1. Mg2GaN (R-3m): hybrid DFT (HSE06) bulk modulus K 66 GPa
2. tetragonal La2YO2 (I4/mmm): hybrid DFT (HSE06) bulk modulus K 42 GPa